First-principles data

LiSn2O3(OH)3 [Cm]
functional: r2SCAN+rVV10
rigidity modulus: 35 GPa
Young's modulus: 92 GPa

orthorhombic CsDyCdS$_3$ [Cmcm]
functional: r2SCAN+rVV10
rigidity modulus: 21 GPa
Young's modulus: 51 GPa